## CsGaS$_{2}$-mC16(001) slab, slab thickness = 11.0 Å
r²SCAN results
mean nearest-neighbour (NN) spacing: 2.562 Å
film thickness (nucleus to nucleus): 9.896 Å
smallest interatomic separation: 2.093 Å

## Fe$_{5}$Ni (space group Cmmm, #65)
EAM (force field) results
bulk elastic modulus: 183 GPa

## AlNbO$_{4}$(010) slab (space group Pbcn, #60), slab thickness = 11.3 Å
GGA-PBE results
EA: 4.06 eV

## GeNiPtSi (space group P2$_{1}$/m, #11)
PET-OMat-S (machine-learned potential) results
bulk elastic modulus: 147 GPa

## Cd2As3I (space group C2/c), (001) surface, 11.7 Å film
MACE-MPA-0 (machine-learned potential) results
surface energy per unit area: 0.41 J/m²

## BN (space group P$\bar{6}$m2, #187), two-dimensional structure, 2-layer
r²SCAN results
remark: doubtful
ionisation energy: 6.10 eV

## Sn3Ge5 (space group P-43m)
r²SCAN results
near-Fermi-level density of states (DOS, window half-width ≈ 0.4 eV): 0.047 states/eV per atom

## monoclinic GaTe
GLLB-SC results
harmonic average of the effective mass of holes over crystal directions: 0.376 mₑ
experiment: hole mass 1.34 m_e (monoclinic)

## Mo2S3Se (space group P21/m), sheet, 1 layer
r²SCAN+rVV10 results
E$_{form}$: -0.91 eV per atom

## B20 GeRh(001) slab (space group P2$_{1}$3, #198), slab thickness = 4.9 Å
GGA-PBE results
remark: doubtful: it includes the strain energy of another functional's geometry
surface energy per unit area: 1.02 J/m²

## ordered CdS$_{0.5}$Se$_{0.5}$ (space group P4/mmm, #123)
MS2 results
remark: doubtful
near-Fermi-level density of states (DOS, window half-width ≈ 0.4 eV): 0.064 states/eV per atom

## ordered Al$_{0.75}$In$_{0.25}$P$_{0.5}$As$_{0.25}$Sb$_{0.25}$ (space group Pm, #6)
revTPSS results
remark: doubtful
m$_{e}$*: 0.31 mₑ

## ordered Hf$_{0.5}$Zr$_{0.5}$C (space group R$\bar{3}$m, #166)
GGA-PBEsol results
lattice parameter along the a axis: 3.280 Å
cell parameter along the c axis: 16.06 Å

## Nowotny–Juza LiPZn, Mg at the Li position, 1 of 16 replaced
GGA-PBEsol results
lattice parameter along the a axis: 5.707 Å
average distance from the dopant site to its 4 nearest neighbors: 2.499 Å
ΔV$_{atom}$/V$_{atom}$: 1.089 %

## CoFe, slab model of the (100) surface, thickness ≈ 8 Å
PBE+rVV10L results
magnetic moment per atom: 2.25 μ_B/atom

## CMoV (space group I$\bar{4}$m2, #119)
LDA results
remark: doubtful: it includes the strain energy of another functional's geometry
E$_{form}$: -0.22 eV per atom

## TiW$_{2}$(100) slab (space group Fmmm, #69), slab thickness = 4.7 Å
PET-MAD-S 1.6 (machine-learned potential) results
surface energy per unit area: 3.52 J/m²

## TiS2 (space group I-42d), (110) surface, 9.6 Å film
revPBE results
remark: doubtful: it includes the strain energy of another functional's geometry
surface energy per unit area: -0.04 J/m²

## ordered LiTa$_{0.5}$Nb$_{0.5}$O$_{3}$ (space group R3, #146), neutral Nb vacancy, periodic cell with 40 atoms
GGA-PBEsol results
mean outward relaxation of the nearest neighbours around the defect: 0.278 Å
largest displacement magnitude among host-lattice atoms: 0.668 Å

## ordered GeS$_{0.5}$Se$_{0.5}$ (space group Pmn2$_{1}$, #31), neutral S-on-Se antisite defect, periodic cell with 32 atoms
rev-vdW-DF2 results
mean outward relaxation of the nearest neighbours around the defect: -0.088 Å
largest displacement magnitude among host-lattice atoms: 0.094 Å

## MnSe (space group R$\bar{3}$m, #166), Ni at the Mn position, 1 of 14 replaced
HSE03 results
calculated widest DOS gap near the Fermi level E$_{F}$: 1.690 eV
calculated energy gap between occupied and unoccupied states: 1.690 eV
total spin magnetic moment of the cell: 3 μB
largest on-site spin moment: 4.437 μB
experiment: undoped MnSe (NaCl type, Fm-3m): band gap 2.5 eV

## BrSbSn$_{2}$(11$\bar{2}$0) slab (space group P$\bar{6}$m2, #187), slab thickness = 4.3 Å
r²SCAN results
surface energy per unit area: 0.25 J/m²

## NaLiGe2Si2N6 (space group Cm), C substituting for N (next to 2 Ge), 8.33% C
GGA-PBE results
lattice parameter along the a axis: 5.609 Å
cell parameter along the b axis: 9.757 Å
cell parameter along the c axis: 5.029 Å
average distance from the dopant site to its 2 nearest neighbors: 1.875 Å
ΔV$_{atom}$/V$_{atom}$: 1.333 %

## Au$_{2}$Bi$_{2}$InSn (space group R3m, #160)
GGA-PBEsol results
E$_{form}$: -0.09 eV per atom